Calculated properties

compound; space group; case; theory; remark; result
Pt3Mo; Pmmn, No. 59; -; DFT-PBEsol; -; "density of states within about 0.2 eV of the Fermi level 0.713 states/eV per atom; shear modulus (Hill average) 111.7 GPa; Young's modulus (Hill average) 298.4 GPa; Poisson's ratio (Hill average) 0.335; longitudinal speed of sound in a polycrystal 4.882 km/s; transverse speed of sound in a polycrystal 2.430 km/s"
Pt2TaMg; Fm-3m, No. 225; -; vdW-DF3-opt2; -; "density of states within about 0.2 eV of the Fermi level 0.716 states/eV per atom; mean Fermi velocity 4.782 10⁵ m/s"
Ca2LaInSi; I4mm; -1% biaxial strain in the (001) plane; hybrid DFT (HSE06); -; density of states within about 0.2 eV of the Fermi level 0.703 states/eV per atom
Hf2VSSe5; Cm, No. 8; cell parameters taken from VPt2SSe5; rev-vdW-DF2; -; "density of states within about 0.2 eV of the Fermi level 0.499 states/eV per atom; spin polarisation near the Fermi level 83.40 %; largest spin moment on one atom 1.176 μB"
Cu4LiS4; P-3m1, No. 164; -; DFT (r2SCAN); -; density of states within about 0.2 eV of the Fermi level 0.240 states/eV per atom
CoNi2Sn3; P-3m1; -; hybrid DFT (HSE06); doubtful: it relaxed to a cell whose proportions differ from the given one's by over 8%; "density of states within about 0.2 eV of the Fermi level 0.258 states/eV per atom; shear modulus (Hill average) 28.74 GPa; Young's modulus (Hill average) 79.49 GPa; elastic constant C11 202.6 GPa; elastic constant C12 129.6 GPa; elastic constant C13 101.6 GPa"
TaCo4Ti5; P4/mmm; -; WC; -; density of states within about 0.2 eV of the Fermi level 1.118 states/eV per atom
Ni2RhIr7; P3m1, No. 156; -3% uniaxial deformation along [0001]; DFT-PBEsol; doubtful: the average over energy may be far from the value at the Fermi level itself, and can even change the other way; density of states within about 0.2 eV of the Fermi level 1.291 states/eV per atom
Ga2ZnTi5; I4/mmm, No. 139; -; BEEF-vdW; -; density of states within about 0.2 eV of the Fermi level 0.966 states/eV per atom
SnRh; R-3m, No. 166; -; DFT-PBEsol; -; "density of states within about 0.2 eV of the Fermi level 0.439 states/eV per atom; mean Fermi velocity 7.188 10⁵ m/s; energy relative to the P213 structure 196.9 meV/atom"
PtRh6; C2/m, No. 12; -0.8% uniaxial deformation along [010]; DFT-PBEsol; -; "density of states within about 0.2 eV of the Fermi level 1.365 states/eV per atom; energy relative to the unstrained cell 0.865 meV/atom; uniaxial stress, positive in tension -2.558 GPa"
Y3B; R-3m; on the lattice of Y3C; DFT-PBEsol; -; "density of states within about 0.2 eV of the Fermi level 1.611 states/eV per atom; mean Fermi velocity 2.086 10⁵ m/s"
Pd4Cu3Sn2; C2/m; -; DFT (r2SCAN); -; density of states within about 0.2 eV of the Fermi level 0.269 states/eV per atom
Al5AgTi4; P4/mmm, No. 123; +2.4% strain along [001], no Poisson relaxation; DFT-PBEsol; -; "density of states within about 0.2 eV of the Fermi level 0.758 states/eV per atom; energy relative to the unstrained cell 4.060 meV/atom; uniaxial stress, positive in tension 3.582 GPa"
NbZr4N4; I4/m, No. 87; -; r²SCAN+SOC; -; density of states within about 0.2 eV of the Fermi level 0.319 states/eV per atom
Ni3Ru4Rh; P2/m, No. 10; -; vdW-DF3-opt2; -; density of states within about 0.2 eV of the Fermi level 1.369 states/eV per atom
CaScSeS; R3m; on the lattice of CaYSeS; DFT (r2SCAN); -; "density of states within about 0.2 eV of the Fermi level 0.527 states/eV per atom; mean Fermi velocity 4.105 10⁵ m/s"
ordered CGe0.5Si0.5; R3m, No. 160; (0001) plane strained biaxially by -2%; rev-vdW-DF2; -; "density of states within about 0.2 eV of the Fermi level 0.219 states/eV per atom; energy relative to the unstrained cell 12.69 meV/atom; mean in-plane stress, positive in tension -8.538 GPa"
Al4Cu3La2Ge; P-4m2, No. 115; cell parameters taken from La2Au3Al4Ge; DFT (r2SCAN); -; density of states within about 0.2 eV of the Fermi level 0.399 states/eV per atom
FeAg8; I4/mmm, No. 139; -; DFT-PBEsol; not the ground state; "density of states within about 0.2 eV of the Fermi level 0.705 states/eV per atom; spin polarisation near the Fermi level -64.33 %; largest spin moment on one atom 3.055 μB"
Sr5Ag; P4/mmm; +2% biaxial strain in the (100) plane; hybrid DFT (HSE06); -; "density of states within about 0.2 eV of the Fermi level 0.984 states/eV per atom; mean in-plane stress, positive in tension 0.606 GPa"
rhombohedral molybdenum diboride; -; -; DFT (LDA); -; density of states within about 0.2 eV of the Fermi level 0.318 states/eV per atom
CuNpPO; P4/nmm, No. 129; -; DFT-PBEsol; -; "density of states within about 0.2 eV of the Fermi level 1.369 states/eV per atom; spin polarisation near the Fermi level 95.02 %; largest spin moment on one atom 2.684 μB"
GaMnNb; P6_3/mmc, No. 194; -; HISS; -; "density of states within about 0.2 eV of the Fermi level 0.378 states/eV per atom; largest spin moment on one atom 3.913 μB"